First-principles data

Sn2MoNbS8 [Pmm2], Ga substituting for Sn (GaSn) (site 2 of 2), 1 in 4 by BEEF-vdW → energy of substitution 0.40 eV
Rb2LiAlH6 [Fm-3m], K substituting for Rb, 1 in 8 by r2SCAN → energy of substitution -0.11 eV
PtCo2V [P4/mmm], Mn substituting for Co (Mn_Co), 1 in 16 by r2SCAN (remark: doubtful) → energy of substitution -0.57 eV
Cu7Sn [Fm-3m], Sb substituting for Sn, 1 in 4 by r2SCAN (remark: doubtful) → energy of substitution 0.22 eV
Ti5HfN5 [C2/m], Zr substituting for Hf (ZrHf), 1 in 4 by r2SCAN (remark: doubtful) → energy of substitution 0.18 eV
CoIn8 [P31m], Pb substituting for In (next to 9 In), 1 in 24 by r²SCAN+rVV10+SOC → energy of substitution 0.16 eV
Ni6ZrSi4 [P-6m2], Al substituting for Si (AlSi) (6-fold site), 1 in 12 by PET-MAD-S 1.6 (machine-learned potential) → energy of substitution 0.40 eV
L10 IrNb, Ti substituting for Nb (TiNb), 1 in 16 by PBEsol → energy of substitution -0.42 eV